| Compound | System | Functional | Remark | Trap energy E_T − E_V for the +1/0 transition, with E_V of 4H-SiC [eV] | Trap energy E_T − E_V for the 0/-1 transition, with E_V of 4H-SiC [eV] |
|---|---|---|---|---|---|
| Si vacancy (V_Si) near the SiO₂/4H-SiC(112̄0) interface | 0.7 Å into 4H-SiC from interface 2, site bonded to 3 C + 1 O | DFT-r2SCAN | one site in one model; a metastable level in HSE06; the defect moves or rebonds away from this site; includes a wider rearrangement of the stack; its rebonding leaves an atom further out short of a bond; a broken-symmetry spin state; the same calculation in HSE06 missed its lab check | 2.21 | 1.28 |